First-principles data

* tetragonal perovskite PbTiO3, uniaxial strain ε = +2.4% along [110]: DFT (LDA) ΔE vs. the undeformed cell 5.147 meV/atom, axial stress under uniaxial loading (tensile positive) 5.821 GPa
* Ca2SnO4 (space group Pbam), shear strain of +3.6% between the [100] and [010] directions: DFT-PBEsol ΔE vs. the undeformed cell 3.739 meV/atom, shearing stress (τ) 2.549 GPa
* CsRbSnI6 (space group F-43m), biaxially strained by +1.5% in the (111) plane: DFT-PBEsol ΔE vs. the undeformed cell 1.317 meV/atom, average in-plane normal stress (+ tensile, − compressive) 0.315 GPa
* Ge3Si (space group R-3m), +3% shear strain between [11-20] and [1-100]: PET-OMat-S (machine-learned potential) ΔE vs. the undeformed cell 3.283 meV/atom, shearing stress (τ) 1.510 GPa
* Pb2SbNbO6 (space group Amm2), +1.6% biaxial strain in the (001) plane: DFT-PBEsol ΔE vs. the undeformed cell 4.905 meV/atom, average in-plane normal stress (+ tensile, − compressive) 3.356 GPa
* YGa2 (space group P6/mmm), uniaxial strain ε = +3% along [0001]: MACE-MPA-0 (machine-learned potential) ΔE vs. the undeformed cell 3.981 meV/atom, axial stress under uniaxial loading (tensile positive) 2.141 GPa
* MnFePd3Ni3 (space group Pmm2), +2.4% [001] uniaxial strain, lateral dimensions fixed: PET-OMat-S (machine-learned potential) ΔE vs. the undeformed cell 4.939 meV/atom, axial stress under uniaxial loading (tensile positive) 4.940 GPa
* InN (space group F-43m), biaxially strained by -2% in the (001) plane: DFT (LDA) ΔE vs. the undeformed cell 5.751 meV/atom, average in-plane normal stress (+ tensile, − compressive) -2.976 GPa